Computed values

| compound | system | method | remark | result |
|---|---|---|---|---|
| In2O3 in the amorphous phase | O atom (of those within 4 Å) whose 1s level changes most at an O vacancy (charge +2) | LAK with a full core hole on r2SCAN geometries | such values missed their lab check; a learned potential made the glass; some sites aren't minima in HSE06; some sites include a lasting rearrangement of the glass | average defect-induced shift in the oxygen K-edge absorption onset over 16 sites, each referenced to the same atom without the defect -0.24 eV; lowest value over 16 sites of the oxygen K-edge X-ray absorption onset shift, referenced to the same atom without the defect -0.68 eV; defect-induced shift of the O K-edge XAS onset for the same atom (highest of 16 sites) 0.12 eV; standard deviation (1σ) of the O K-edge absorption onset shift over 16 sites 0.27 eV; shift of the onset of the O K-edge absorption (relative to the same atom without the defect, mean over the 9 sites where it's bonded to 3 In) -0.28 eV; shift of the onset of the O K-edge absorption (relative to the same atom without the defect, mean over the 7 sites where it's bonded to 4 In) -0.18 eV |
| amorphous indium gallium zinc oxide with an atomic ratio of In:Ga:Zn = 1:1:2 | O atom (of a hydroxyl; neighbours Zn at 1.96 Å (which has 4 O), In at 2.13 Å (5 O); H at 0.979 Å; 0.98 Å from the defect) at interstitial H (charge +1; as a hydroxyl; nearest metals Zn at 2.3 Å, In at 2.5 Å, Zn at 2.6 Å, In at 2.7 Å and Zn at 3.2 Å) | r2SCAN with a full core hole | such values missed their lab check; a learned potential made the glass | O K-edge absorption onset shift relative to the same atom without the defect 2.03 eV; shift of the intensity-weighted mean energy of the O K-edge absorption vs. the same atom with the defect absent 1.08 eV |
| amorphous indium gallium zinc oxide with an atomic ratio of In:Ga:Zn = 1:3:2 | O atom (neighbours Ga at 1.86 Å (which has 4 O), Ga at 1.88 Å (4 O), Zn at 1.95 Å (4 O); 2.39 Å from the defect) at an O vacancy (charge 0; the missing O was bonded to 2 In, 1 Ga and 1 Zn; nearest metals In at 1.8 Å, In at 1.9 Å, Ga at 2.2 Å, Zn at 2.5 Å and Ga at 3.6 Å) | r2SCAN with half a core hole | such values missed their lab check; a learned potential made the glass | O K-edge absorption onset shift relative to the same atom without the defect 0.17 eV; shift of the intensity-weighted mean energy of the O K-edge absorption vs. the same atom with the defect absent -0.01 eV |
| amorphous InGaZnO4 (cooled at 3 K/ps) | O atom (of a hydroxyl; neighbours Zn at 1.97 Å (which has 4 O), Zn at 1.99 Å (5 O); H at 0.972 Å; 0.97 Å from the defect) at interstitial H (charge +1; as a hydroxyl; nearest metals Zn at 2.4 Å, Zn at 2.5 Å, In at 2.7 Å, Ga at 2.7 Å and Zn at 2.8 Å) | r2SCAN with half a core hole | such values missed their lab check; a learned potential made the glass; includes a lasting rearrangement of the glass | O K-edge absorption onset shift relative to the same atom without the defect 2.48 eV; shift of the intensity-weighted mean energy of the O K-edge absorption vs. the same atom with the defect absent 1.61 eV |
| amorphous indium gallium zinc oxide with an atomic ratio of In:Ga:Zn = 4:2:3 | O atom (neighbours Zn at 2.00 Å (which has 5 O), In at 2.10 Å (4 O), In at 2.30 Å (5 O), In at 2.31 Å (5 O); 2.6 Å from the defect) at an O vacancy (charge 0; the missing O was bonded to 1 In, 1 Ga and 1 Zn; nearest metals Ga at 1.6 Å, Zn at 1.7 Å, In at 2.3 Å, In at 3.0 Å and Zn at 3.1 Å) | r2SCAN with a full core hole | such values missed their lab check; a learned potential made the glass | O K-edge absorption onset shift relative to the same atom without the defect -0.63 eV; shift of the intensity-weighted mean energy of the O K-edge absorption vs. the same atom with the defect absent -0.16 eV |
| amorphous indium gallium zinc oxide with an atomic ratio of In:Ga:Zn = 5:1:6 | O atom (of a hydroxyl; neighbours Zn at 2.03 Å (which has 4 O), In at 2.25 Å (6 O), In at 2.33 Å (6 O); H at 0.971 Å; 0.97 Å from the defect) at interstitial H (charge +1; as a hydroxyl; nearest metals Zn at 2.4 Å, Zn at 2.6 Å, In at 2.7 Å, In at 2.9 Å and Zn at 3.0 Å) | r2SCAN with half a core hole | such values missed their lab check; a learned potential made the glass | O K-edge absorption onset shift relative to the same atom without the defect 2.58 eV; shift of the intensity-weighted mean energy of the O K-edge absorption vs. the same atom with the defect absent 1.42 eV |
| amorphous indium gallium zinc oxide with an atomic ratio of In:Ga:Zn = 4:1:1 | O atom (of a hydroxyl; neighbours Ga at 1.96 Å (which has 4 O), In at 2.28 Å (5 O), In at 2.35 Å (5 O); H at 0.972 Å; 0.97 Å from the defect) at interstitial H (charge +1; as a hydroxyl; nearest metals Ga at 2.4 Å, In at 2.7 Å, In at 2.7 Å, Ga at 2.9 Å and Ga at 3.1 Å) | r2SCAN with a full core hole | such values missed their lab check; a learned potential made the glass | O K-edge absorption onset shift relative to the same atom without the defect 2.14 eV; shift of the intensity-weighted mean energy of the O K-edge absorption vs. the same atom with the defect absent 0.83 eV |
| amorphous indium gallium zinc oxide with an atomic ratio of In:Ga:Zn = 3:1:1 | O atom (neighbours Zn at 1.92 Å (which has 4 O), Zn at 1.94 Å (4 O), Zn at 1.96 Å (4 O), In at 2.17 Å (6 O); 2.98 Å from the defect) at an O vacancy (charge 0; the missing O was bonded to 2 In and 2 Zn; nearest metals In at 1.7 Å, Zn at 2.1 Å, In at 2.2 Å, Zn at 2.6 Å and Ga at 3.2 Å) | r2SCAN with a full core hole | such values missed their lab check; a learned potential made the glass | O K-edge absorption onset shift relative to the same atom without the defect -0.08 eV; shift of the intensity-weighted mean energy of the O K-edge absorption vs. the same atom with the defect absent 0.06 eV |
| amorphous In-Ga-Zn oxide (In:Ga:Zn = 10:1:1) | O atom (neighbours Ga at 1.89 Å (which has 4 O), Zn at 2.17 Å (4 O), In at 2.18 Å (5 O), In at 2.32 Å (5 O); 2.42 Å from the defect) at an O vacancy (charge +2; the missing O was bonded to 2 In, 1 Ga and 1 Zn; nearest metals Zn at 1.9 Å, In at 2.3 Å, In at 2.5 Å, Ga at 2.5 Å and Ga at 3.6 Å) | LAK with a full core hole on r2SCAN geometries | such values missed their lab check; a learned potential made the glass | O K-edge absorption onset shift relative to the same atom without the defect 0.00 eV; shift of the intensity-weighted mean energy of the O K-edge absorption vs. the same atom with the defect absent -0.34 eV |
| amorphous indium gallium zinc oxide with an atomic ratio of In:Ga:Zn = 2:1:1 | O atom (of a hydroxyl; neighbours Zn at 1.98 Å (which has 5 O), In at 2.06 Å (5 O); H at 0.985 Å; 0.98 Å from the defect) at interstitial H (charge +1; as a hydroxyl; nearest metals Zn at 2.5 Å, In at 2.5 Å, In at 2.6 Å, Ga at 2.7 Å and In at 3.1 Å) | LAK with a full core hole on r2SCAN geometries | such values missed their lab check; a learned potential made the glass | O K-edge absorption onset shift relative to the same atom without the defect 1.87 eV; shift of the intensity-weighted mean energy of the O K-edge absorption vs. the same atom with the defect absent 1.06 eV |
| amorphous In-Ga oxide (In:Ga = 3:1) | O atom (of a hydroxyl; neighbours In at 2.12 Å (which has 5 O), In at 2.28 Å (6 O), In at 2.30 Å (6 O); H at 0.987 Å; 0.99 Å from the defect) at interstitial H (charge +1; as a hydroxyl; nearest metals In at 2.4 Å, Ga at 2.7 Å, In at 2.7 Å, In at 2.8 Å and In at 2.9 Å) | r2SCAN with half a core hole | such values missed their lab check; a learned potential made the glass | O K-edge absorption onset shift relative to the same atom without the defect 2.40 eV; shift of the intensity-weighted mean energy of the O K-edge absorption vs. the same atom with the defect absent 1.36 eV |
| amorphous indium gallium zinc oxide with an atomic ratio of In:Ga:Zn = 5:1:3 | O atom (neighbours Ga at 1.95 Å (which has 4 O), In at 2.10 Å (6 O), In at 2.12 Å (6 O); 3.27 Å from the defect) at an O vacancy (charge 0; the missing O was bonded to 1 Ga and 2 Zn; nearest metals Ga at 1.6 Å, Zn at 1.7 Å, Zn at 1.7 Å, Zn at 3.0 Å and Zn at 3.2 Å) | r2SCAN with half a core hole | such values missed their lab check; a learned potential made the glass | O K-edge absorption onset shift relative to the same atom without the defect -0.28 eV; shift of the intensity-weighted mean energy of the O K-edge absorption vs. the same atom with the defect absent 0.07 eV |
| indium zinc oxide (amorphous, 1 In per 3 Zn) | O atom (of a hydroxyl; neighbours Zn at 1.98 Å (which has 4 O), Zn at 2.05 Å (4 O), Zn at 2.21 Å (4 O); H at 0.969 Å; 0.97 Å from the defect) at interstitial H (charge +1; as a hydroxyl; nearest metals Zn at 2.4 Å, Zn at 2.4 Å, Zn at 2.5 Å, Zn at 2.9 Å and Zn at 2.9 Å) | LAK with a full core hole on r2SCAN geometries | such values missed their lab check; a learned potential made the glass | O K-edge absorption onset shift relative to the same atom without the defect 1.80 eV; shift of the intensity-weighted mean energy of the O K-edge absorption vs. the same atom with the defect absent 0.43 eV |
| amorphous indium gallium zinc oxide with an atomic ratio of In:Ga:Zn = 2:1:2 | O atom (neighbours In at 2.09 Å (which has 5 O), In at 2.12 Å (4 O), In at 2.23 Å (6 O), In at 2.47 Å (7 O); 2.52 Å from the defect) at an O vacancy (charge 0; the missing O was bonded to 3 In; nearest metals In at 1.8 Å, In at 1.9 Å, In at 2.5 Å, In at 3.2 Å and Zn at 3.5 Å) | LAK with a full core hole on r2SCAN geometries | such values missed their lab check; a learned potential made the glass | O K-edge absorption onset shift relative to the same atom without the defect -0.52 eV; shift of the intensity-weighted mean energy of the O K-edge absorption vs. the same atom with the defect absent -0.33 eV |
| amorphous indium gallium zinc oxide with an atomic ratio of In:Ga:Zn = 1:3:6 | O atom (neighbours Ga at 1.82 Å (which has 4 O), Ga at 1.84 Å (4 O), Zn at 2.12 Å (4 O); 2.24 Å from the defect) at an O vacancy (charge +2; the missing O was bonded to 1 Ga and 3 Zn; nearest metals Zn at 1.9 Å, Zn at 2.4 Å, Ga at 2.8 Å, Zn at 3.0 Å and Zn at 3.1 Å) | r2SCAN with a full core hole | such values missed their lab check; a learned potential made the glass | O K-edge absorption onset shift relative to the same atom without the defect -0.22 eV; shift of the intensity-weighted mean energy of the O K-edge absorption vs. the same atom with the defect absent -0.49 eV |
| indium gallium oxide (amorphous, 1 In per 1 Ga) | O atom (neighbours Ga at 1.81 Å (which has 4 O), Ga at 1.83 Å (4 O), In at 2.19 Å (6 O); 1.63 Å from the defect) at an O vacancy (charge +2; the missing O was bonded to 1 In and 3 Ga; nearest metals In at 2.0 Å, Ga at 2.3 Å, Ga at 2.5 Å, Ga at 2.6 Å and Ga at 2.9 Å) | r2SCAN with a full core hole | such values missed their lab check; a learned potential made the glass | O K-edge absorption onset shift relative to the same atom without the defect 0.13 eV; shift of the intensity-weighted mean energy of the O K-edge absorption vs. the same atom with the defect absent 0.61 eV |